First-principles data

Rh$_3$CoAs$_4$S$_4$ in R3 / r2SCAN meta-GGA / photon energy at which the absorption coefficient reaches 10 μm⁻¹ 1.694 eV / reflectivity R(λ = 589 nm) 51.28 % / refractive index at a wavelength of 589 nm 5.338 / Im(ñ) at 589 nm 1.913 / refractive index at a wavelength of 193 nm 1.337 / Im(ñ) at 193 nm 2.235
CoPtSi (cobalt platinum silicide) in F$\bar{4}$3m / GGA-PBEsol (remark: without LO-TO splitting) / highest Γ-point phonon frequency 391 cm⁻¹